DFT results

rock-salt SiC [Fm-3m]
functional: DFT (LDA)
ΔH$_{f}$: 0.4 eV/atom
expt.: SiC (β, F-43m): formation enthalpy -65.27 kJ/mol (298.15 K)

rhombohedral Ga$_{3}$AlO$_{6}$ [R3]
functional: RPBE
remark: doubtful: it includes the strain energy of another functional's geometry
ΔH$_{f}$: -1.9 eV/atom